* Y3Pd2AgIn3 (P-62m): r²SCAN interband contribution to ε2 at 3 eV 13, interband contribution to ε2 at 5 eV 6.1
* Pd2Au3In2 (C2/m): r²SCAN interband contribution to ε2 at 0.5 eV 45, interband contribution to ε2 at 0.75 eV 30, interband contribution to ε2 at 1 eV 24, interband contribution to ε2 at 1.25 eV 17, interband contribution to ε2 at 1.5 eV 14, interband contribution to ε2 at 2 eV 10
* O2 Pb1 Pd1 (Imma): r²SCAN interband contribution to ε2 at 3 eV 9.2, interband contribution to ε2 at 5 eV 11
* Ag1 Ga2 Mg2 (P4/mbm): r²SCAN interband contribution to ε2 at 0.5 eV 19, interband contribution to ε2 at 0.75 eV 14, interband contribution to ε2 at 1 eV 31, interband contribution to ε2 at 1.25 eV 32, interband contribution to ε2 at 1.5 eV 45, interband contribution to ε2 at 2 eV 30
* C1 Hf4 N3 (R-3m): r²SCAN interband contribution to ε2 at 3 eV 2.3, interband contribution to ε2 at 5 eV 5.2
* Mg2 Zn3 (Fdd2): r²SCAN interband contribution to ε2 at 3 eV 6.9, interband contribution to ε2 at 5 eV 1.8
* Ga1 Ni1 Ru1 V1 (I-4m2): r²SCAN interband contribution to ε2 at 0.5 eV 57, interband contribution to ε2 at 0.75 eV 43, interband contribution to ε2 at 1 eV 46, interband contribution to ε2 at 1.25 eV 37, interband contribution to ε2 at 1.5 eV 33, interband contribution to ε2 at 2 eV 38
* Y5PtZn4 (P4/mmm): r²SCAN interband contribution to ε2 at 3 eV 12, interband contribution to ε2 at 5 eV 6.4
* Fe6Si (R-3m): r²SCAN interband contribution to ε2 at 3 eV 14, interband contribution to ε2 at 5 eV 6.3
* Ca2 Ir3 Ni1 Si4 (P-4m2): r²SCAN interband contribution to ε2 at 3 eV 9.6, interband contribution to ε2 at 5 eV 4.7
* B1 N1 Nb2 (Cmcm): r²SCAN interband contribution to ε2 at 0.5 eV 48, interband contribution to ε2 at 0.75 eV 25, interband contribution to ε2 at 1 eV 22, interband contribution to ε2 at 1.25 eV 21, interband contribution to ε2 at 1.5 eV 23, interband contribution to ε2 at 2 eV 18
* Mg7 Rh3 (C2/m): r²SCAN interband contribution to ε2 at 0.5 eV 65, interband contribution to ε2 at 0.75 eV 36, interband contribution to ε2 at 1 eV 26, interband contribution to ε2 at 1.25 eV 19, interband contribution to ε2 at 1.5 eV 14, interband contribution to ε2 at 2 eV 15